Computed values

r²SCAN gives Zn3V2O8 in Cmce a magnetic moment per atom of 0.0 Bohr magnetons per atom.
r2SCAN+rVV10 gives monoclinic gallium selenide Ga2Se5 (001) in C2/m, no. 12 a γ_surf of 0.2 J/m².
r²SCAN gives KSr(CO3)F in P-6m2 a bulk modulus of 50 GPa.
As measured, BiRh (P63/mmc) has a density of 12.65 g/cm³ (pycnometric). r²SCAN gives NiAs-type BiRh a density ρ of 12.32 g/cm3, an energy relative to competing phases of -27 meV atom⁻¹, an energy of cohesion of 4.05 eV atom⁻¹ and a N(E_F) of 0.59 per eV per atom.
r²SCAN gives orthorhombic intermetallic YCoGa in Pnma, no. 62 an E_f of -0.5 eV atom⁻¹.
HSE gives SnRhNb half-Heusler a theoretical smallest valence-to-conduction band separation at the same k-point of 1.54 eV.
r2SCAN+rVV10 predicts that monoclinic gallium selenide GaSe2 in P21/c, no. 14 has a density ρ of 4.59 g/cm3, an energy relative to competing phases of 117 meV atom⁻¹ and an energy of cohesion of 3.27 eV atom⁻¹.
derived from diffusion Monte Carlo on cohesion (with LDA's fixed nodes) and from the RPA on formation and cohesion (on r2SCAN's orbitals) predicts that triclinic Li2NaBP2O8 in P-1, no. 2 has a RPA underbinding in the cohesive energy of 0.24 eV atom⁻¹.
r²SCAN predicts that rhombohedral rubidium scandium telluride RbScTe2 in R-3m, no. 166 has a V/N of 34 Å^3/atom.
r²SCAN predicts that tetragonal barium lanthanum sulfide BaLa2S4 (110) in I-42d, no. 122 has a γ_surf of 0.7 J/m².
DFT (HSE06) predicts that monoclinic strontium manganese fluoride SrMnF5 in C2/c, no. 15 has an E_g (HSE06 starting point for G₀W₀) of 4.00 eV.
revTPSS predicts that CsCl-type HgCa has a density ρ of 7.60 g/cm3 and a N(E_F) of 0.57 per eV per atom.
r2SCAN+U predicts that tetragonal TiNiTeO6 in P42nm, no. 102 has a magnetic moment per atom of 0.0 Bohr magnetons per atom.
r2SCAN+U gives inverse trirutile WV2O6 a magnetic moment per atom of 0.0 Bohr magnetons per atom.
r²SCAN gives tetragonal SnMg2SiP4 in I-4, no. 82 an E_f of -0.5 eV atom⁻¹.
r²SCAN gives trigonal hafnium titanium nitride Hf2TiN3 in P-3m1, no. 164 a magnetic moment per atom of 0.0 Bohr magnetons per atom.